compound	space group	method	bulk modulus [GPa]
epsilon-AuSn2	-	r²SCAN	67
AgO8S2V	R-3	r2SCAN+U	44
CuFeNiRh	F-43m	r²SCAN	205
CrTi5(PO4)6	P1	r2SCAN+U	150
AlIrPdSc	F-43m	r²SCAN	173
BiOsSe	P21/c	r²SCAN	131
NiO2Se	Pm	r2SCAN+U	54
CoSTe	P3m1	r2SCAN+rVV10	57
NbPd4V	C2/m	r²SCAN	191
Cu2Nb3	I4/mmm	r²SCAN	172
La2O6SnSr	R3	r²SCAN	106
C10H5F3N4S	P-1	r2SCAN+rVV10	15
CGa4O4	Cmc21	r²SCAN	123
Hf2Zn	I4/mmm	r²SCAN	118
C6H8F5NS	P-1	r2SCAN+rVV10	14
AlN8Ti7	Fm-3m	r²SCAN	293
KSbO3	Fd-3m	r²SCAN	132
FeInPd4	C2/m	r²SCAN	162
PtZn2Ga	P63/mmc	r²SCAN	134
Ag3In2Sr2	Cmcm	r²SCAN	48
RhPd4Pt3	Pmm2	r²SCAN	217
C10H22MgO2	C2/c	r2SCAN+rVV10	13
Mg3Ir2Ag	P4/mmm	r²SCAN	117
Ca5Mg4Zn	P4/mmm	r²SCAN	28
CeO4Rb2Sr	P2/m	r²SCAN	70
NdPtIn	P-62m	r²SCAN	102
SrYPt2P2	P-3m1	r²SCAN	111
BiLa2Sb	R-3m	r2SCAN+rVV10	55
CsTl3(SeO3)2	P-3	r²SCAN	27
Al8IrZr2	P4/mmm	r²SCAN	120
As4CoFe	P2/m	r²SCAN	135
AuFe3N	Pm-3m	r²SCAN	200